{"compound": "NaGeP", "space_group": "R3m", "system": "Naᵢ⁰, 48-atom simulation cell", "method": "TASK", "calculated maximum gap around the Fermi energy [eV]": 1.488, "calculated HOMO-LUMO energy gap ΔE_HL [eV]": 0.000}
{"compound": "Cd₅Hg₂ZnS₈", "space_group": "Cm", "system": "Zn_Hg⁰ (site 2 of 2), 48-atom simulation cell", "method": "HSE06 hybrid DFT", "calculated maximum gap around the Fermi energy [eV]": 1.857, "calculated HOMO-LUMO energy gap ΔE_HL [eV]": 1.857}
{"compound": "stibnite (antimony sulfide)", "system": "Au_Sb (5-fold site), substitution level 1/16", "method": "DD-r2SCANH", "calculated maximum gap around the Fermi energy [eV]": 0.901, "calculated HOMO-LUMO energy gap ΔE_HL [eV]": 0.901, "experiment": "undoped Sb2S3 (orthorhombic, Pnma): band gap 1.72 eV (298 K, direct)"}
{"compound": "Mo₄S₅Se₂Te", "system": "V_Se⁰ (site 2 of 2) in a sheet, 36-atom simulation cell", "method": "HISS", "calculated maximum gap around the Fermi energy [eV]": 1.609, "calculated HOMO-LUMO energy gap ΔE_HL [eV]": 1.609}
{"compound": "PbCdSnS3", "space_group": "P3m1", "system": "neutral Cd-on-Pb antisite, 24-atom cell", "method": "HSE06 hybrid DFT", "calculated maximum gap around the Fermi energy [eV]": 0.737, "calculated HOMO-LUMO energy gap ΔE_HL [eV]": 0.737}
{"compound": "trirutile nickel tantalate", "system": "Ag_Ta, 12.5% Ag doping", "method": "HSE06 hybrid DFT", "calculated maximum gap around the Fermi energy [eV]": 1.409, "calculated HOMO-LUMO energy gap ΔE_HL [eV]": 1.031, "total magnetic moment per cell [Bohr magnetons]": 8, "largest local spin magnetic moment μ_spin [Bohr magnetons]": 1.762}
{"compound": "HgZn₂S₂Te", "space_group": "P3m1", "system": "Se_S (site 2 of 4), 25% Se doping", "method": "r2SCANh+SOC", "remark": "doubtful: the k-mesh, or the interpolation on it, may be too coarse", "calculated maximum gap around the Fermi energy [eV]": 0.264, "calculated HOMO-LUMO energy gap ΔE_HL [eV]": 0.264}
{"compound": "zinc blende ZnSe", "system": "Rh_Zn, substitution level 1/16", "method": "mTASK", "calculated maximum gap around the Fermi energy [eV]": 1.504, "calculated HOMO-LUMO energy gap ΔE_HL [eV]": 1.504, "experiment": "undoped ZnSe (F-43m): band gap 2.6 eV (300 K)"}